Calculated properties

Task: estimate the r2SCAN meta-GGA result for V_Sn⁰ (next to 3 Ge and 1 Si) in Ge₅Si₄Sn₃ (P3m1) (36-atom cell, from the pure elements).
Answer: formation energy 0.85 eV